r2SCAN meta-GGA predicts that a nitrogen dangling bond with three Ga neighbours plus an added F atom, near the interface of Si3N4 grown on the polar faces of GaN (distance from interface 2 1.0 Å, within GaN, (000-1) N-face in contact with Si3N4) (remark: one site in one model; the site was built around H, so may be tight; a lower structure may be missing; the passivant doesn't stay bonded at the defect; the defect moves or rebonds away from this site; its depth differs with its charge; not checked against measurements) has a binding energy of F relative to a free F atom (positive if bound), charge state -1 before and after binding of 3.31 eV, a binding energy with respect to free atomic fluorine for a mid-gap Fermi level in GaN (positive means favourable) of 3.40 eV and a F removal energy referenced to the free atom at EF = Ev + Eg of GaN (positive if bound) of 4.58 eV.
PBE0-D3(BJ) on r²SCAN+rVV10 geometries predicts that the reaction Si-N + HBr → Si-Br + H-N of one molecule with one Si-N bond in hydrogenated silicon-rich silicon nitride (SRN, a-SiN:H, H atomic fraction 13%) represented by Si52N56H16 (average of 3 typical bonds) (remark: the same calculation in r2SCAN+rVV10 missed its lab check on reaction energies; the glass is a bond-switching model; many such bonds gave no path; at some sites the attacked bond doesn't fully break) has a product-state energy with the free molecule plus empty glass as the zero of energy (negative = more stable) of -0.18 eV.
HSE06 hybrid DFT gives interstitial H in amorphous In2O3 (in cells of 150 atoms) (N = 150 atoms, sample 2) (remark: a learned potential made the glass; the activation energy is too high, to judge by measurements on In-Ga-Zn oxides) a macroscopic migration barrier, highest saddle on the easiest long-range path minus deepest-site energy, q = +1 of 1.43 eV.
optB88-vdW//rev-vdW-DF2 gives surface-bound N(CH3)3 on aluminum-terminated Ni2Al3(10-11) (remark: the same calculation in rev-vdW-DF2 missed its lab check on binding energies) an adsorption Gibbs free energy ΔG_ads(T, p) at T = 200 °C and p = 10 Pa, harmonic approximation of 0.15 eV, an adsorption Gibbs free energy ΔG_ads(T, p) at T = 300 °C and p = 10 Pa, harmonic approximation of 0.40 eV and an adsorption Gibbs free energy ΔG_ads(T, p) at T = 400 °C and p = 10 Pa, harmonic approximation of 0.65 eV.
transition-state theory with Eckart tunneling on ωB97M-V//ωB97X-D3(BJ) predicts that the silyl-transfer reaction NbBr5 + SiH2Cl2 → Nb(SiHCl2)Br4 + HBr in the gas phase (remark: not checked against measurements) has a log₁₀ reaction probability per collision (100 °C, high-pressure limit) of -22.6, a log₁₀ reaction probability per collision (200 °C, high-pressure limit) of -19.0, a log₁₀ reaction probability per collision (300 °C, high-pressure limit) of -16.7 and a log₁₀ reaction probability per collision (400 °C, high-pressure limit) of -15.0.
r²SCAN+rVV10 gives the reaction Si-O + H2S → Si-SH + H-O of one molecule with one Si-O bond in vitreous La2Si2O7 (one 1.58 Å bond screened for low product energy, nearest neighbours 4 O for the attacked Si and 1 Si plus 2 La for the leaving O, whose remaining bonds lie 103° and 147° from this one) (remark: this method missed its lab check on reaction energies; a learned potential made the glass; other bonds change too; the search is unsure in glasses with a metal; the molecule falls apart with no barrier; the attacked bond doesn't fully break) a product-state energy with the free molecule plus empty glass as the zero of energy (negative = more stable) of 0.59 eV.
ωB97M-V/SMD//B3LYP-D4 gives the aqueous cleavage of the Si-C bond of Si(OH)3-CH3 (a cluster model of a low-k organosilicate) by HF (2 further explicit waters, etchant at 1 mol/L, associative path) (remark: this method missed its lab check; the change with temperature is unreliable) a ΔG‡ at 80 °C (maximum rise in G from the reactants or any prior minimum) of 178.5 kJ/mol and a decadic logarithm of the Eyring–Polanyi rate per bond in s⁻¹ at 80 °C with etchant at 1 mol dm⁻³ of -13.5.
DD-r²SCAN gives an Y dopant on a Ga site in CuAu-type In0.5Ga0.5As (chemically ordered alloy, most stable configuration at every charge state) (remark: not checked against measurements) a relaxation volume of the defect with charge 0 of 21.4 Å3, a dE_f/dε for biaxial strain in the (001) plane, tension positive, q = 0 of -122 meV/% and a strain coefficient of the formation energy under uniaxial tensile stress along [100] of the tetragonal cell, charge 0 of -60 meV/%.
r²SCAN+rVV10 gives the band of the O-H stretch of hydrogen-bonded OH bonded to Si (one mode per cell) at the reacting site after the step O-SiMe3* + AlCl3 → O-AlCl2* + SiMe3Cl (earlier: SiMe3(NMe2) binds at O-H and loses NMe2 as HNMe2) on hydroxylated α-cristobalite SiO2(101) (single silanols, 4.9 OH/nm²) (simulation cell of 1.6 nm²) (remark: not checked against measurements; the product may have lower forms) an out-of-plane IR intensity per cell of 150 km/mol.
rev-vdW-DF2 with HSE06 band edges gives Pb on Ga's site in zinc-blende GaSb [F-43m] (with the pure elements as reservoirs) (remark: an unsure finite-size correction; not checked against measurements) a defect formation enthalpy with the Fermi energy at midgap of 1.39 eV and a defect charge state q (EF at midgap) of 1 e.
harmonic transition-state theory on optB88-vdW//rev-vdW-DF2 gives H2O* → OH* + H* on Si-terminated PtSi(011) (b < a < c) with 15.8 Si nm⁻² preadsorbed (A = 1.58 nm²) (remark: the same calculation in rev-vdW-DF2 missed its lab check on clean surfaces' barriers; the surface itself rearranges; the search may have missed a lower arrangement of the layer) a log10 kf(200 °C) in s⁻¹ of 12.3, a log10 kf(300 °C) in s⁻¹ of 12.3, a log10 kf(400 °C) in s⁻¹ of 12.3 and a log10 of the reactive sticking coefficient at 300 °C of -1.1.
ωB97X-D3(BJ) gives the gas-phase protolysis TaHCp2(OH)2 + H2O → TaCp2(OH)3 + H2 a d(Ta–O) of the new bond in the first product of 1.94 Å, a MBO of the newly formed Ta–O bond in product 1 of 1.16, a Hirshfeld charge of Ta in the first product of 0.72 e, a r(H-H) for the newly formed bond in product 2 of 0.76 Å and a Mayer bond order between the two newly bonded H atoms of the second product of 1.00.
LAK on r²SCAN geometries predicts that an O atom (bonded to 3 In and 1 Zn; 3.99 Å from the defect) at an O vacancy holding one H (charge +1; as H on metal; the missing O was bonded to 4 In; nearest metals In at 2.1 Å, In at 2.3 Å, In at 2.3 Å, In at 2.5 Å and In at 3.1 Å) in amorphous In-Ga-Zn-O (In:Ga:Zn = 3:1:1) (remark: such values missed their lab check; a learned potential made the glass) has a NQCC C_Q for ¹⁷O of 2.18 MHz.
HSE06 on r²SCAN geometries gives an O atom (bonded to 4 Zn; 3.04 Å from the defect) at interstitial H (charge -1; as a hydroxyl; nearest metals Zn at 2.2 Å, Zn at 2.3 Å, Zn at 2.4 Å, Zn at 2.4 Å and Zn at 2.5 Å) in amorphous In-Zn oxide (In:Zn = 1:5) (remark: such values missed their lab check; a learned potential made the glass; metals trap two of the electrons, and in HSE06 such forms are almost never as stable as charge +1; includes a lasting rearrangement of the glass) a NQCC C_Q for ¹⁷O of 1.94 MHz.
LAK on r²SCAN geometries predicts that an O atom (bonded to 1 In and 2 Ga; 3.61 Å from the defect) at an O vacancy holding one H (charge +1; as H on metal; the missing O was bonded to 1 In and 2 Ga; nearest metals Ga at 1.9 Å, In at 2.2 Å, Ga at 2.4 Å, Ga at 2.9 Å and Ga at 3.5 Å) in amorphous In-Ga oxide (In:Ga = 1:1) (remark: such values missed their lab check; a learned potential made the glass) has a NQCC C_Q for ¹⁷O of 4.83 MHz.
RPBE//rev-vdW-DF2 predicts that HF on the Si-terminated (10-12) surface of TaSi2 precovered with 15.7 F/nm² (A = 1.53 nm²) (remark: the same calculation in rev-vdW-DF2 missed its lab check on clean surfaces; the surface itself rearranges; the layer rearranges into a lower form than its reference; the layer has a lower arrangement that the search missed; the search may have missed a lower arrangement of the layer; may include a further rebuilding of the surface) has an adsorption energy ΔE_ads (exothermic negative) of 0.02 eV and a ΔΔE_ads vs. clean surface (positive = weaker binding) of 0.10 eV.